crystal & space group & case & functional & remark & result \\
\hline
WAl$_{8}$ & I4/mmm, #139 & +1% biaxial strain in the (001) plane & PBEsol & - & density of states within about 0.2 eV of the Fermi energy 0.486 states/eV per atom; E$_{strained}$ − E$_{unstrained}$ 1.491 meV/atom; half-trace of the in-plane stress tensor (compression negative) 1.557 GPa \\
Mn$_{4}$PtPd$_{2}$Ni$_{3}$ & P4mm, #99 & - & HSE06 & doubtful: it relaxed to a cell whose proportions differ from the given one's by over 8% & density of states within about 0.2 eV of the Fermi energy 0.234 states/eV per atom; near-E$_{F}$ spin polarization 1.77 %; maximum local spin moment 4.254 μB \\
Al$_{4}$Pb & P-3m1, #164 & - & PBEsol & - & density of states within about 0.2 eV of the Fermi energy 0.447 states/eV per atom \\
ZnGa$_{3}$ & P4/mmm, #123 & +1.5% uniaxial strain along [110], other dimensions held & AM05 & - & density of states within about 0.2 eV of the Fermi energy 0.403 states/eV per atom; mean Fermi speed 11.72 10⁵ m/s \\
Pt$_{3}$Cu$_{7}$ & Amm2, #38 & on the lattice of Pt3Au7 & PBEsol & doubtful: a control may not isolate what it is meant to, or may not be quite as described & density of states within about 0.2 eV of the Fermi energy 0.465 states/eV per atom \\
ScRh$_{2}$PtB & P4/mmm, #123 & - & mBEEF & - & density of states within about 0.2 eV of the Fermi energy 0.055 states/eV per atom \\
HfPdHg$_{2}$ & P4/mmm, #123 & - & TPSS & - & density of states within about 0.2 eV of the Fermi energy 0.807 states/eV per atom \\
ZrTiV$_{3}$Ir & R3m, #160 & - & rMS-RPBEl & - & density of states within about 0.2 eV of the Fermi energy 0.549 states/eV per atom \\
Nb$_{2}$TaMo$_{6}$ & C2/m, #12 & - & GAM & - & density of states within about 0.2 eV of the Fermi energy 0.485 states/eV per atom \\
CoPt2Pd2 & I4/mmm & at 15 GPa & PBEsol & - & density of states within about 0.2 eV of the Fermi energy 1.276 states/eV per atom; near-E$_{F}$ spin polarization -9.47 %; maximum local spin moment 1.862 μB; magnetocrystalline anisotropy per atom (positive favours an easy axis over an easy plane) 0.787 meV/atom; E$_{MCA}$/V (easy axis positive) 9.523 MJ/m³; orbital magnetic moment of the most magnetic element 0.051 μB \\
NbPSe & P4/nmm & on the lattice of UPSe & LDA & - & density of states within about 0.2 eV of the Fermi energy 0.702 states/eV per atom \\
Co$_{5}$Ni & Cmmm, #65 & +1.6% uniaxial strain along [100] & r²SCAN & - & density of states within about 0.2 eV of the Fermi energy 0.873 states/eV per atom; near-E$_{F}$ spin polarization -70.39 %; maximum local spin moment 1.966 μB; E$_{strained}$ − E$_{unstrained}$ 1.236 meV/atom; tension-positive uniaxial stress 1.886 GPa \\
Ti$_{2}$ZnRh$_{5}$ & I4/mmm, #139 & - & PBEsol & - & density of states within about 0.2 eV of the Fermi energy 0.659 states/eV per atom \\
HfMo2C2 & R-3m & - & MS-PBEl & - & density of states within about 0.2 eV of the Fermi energy 0.519 states/eV per atom \\
IrAgCu2Ga4 & P3m1 & on the lattice of IrAgCu2Al4 & r²SCAN & - & density of states within about 0.2 eV of the Fermi energy 0.211 states/eV per atom \\
BaCoZnAl & R3m, #160 & - & WC & - & density of states within about 0.2 eV of the Fermi energy 0.811 states/eV per atom; mean Fermi speed 3.175 10⁵ m/s \\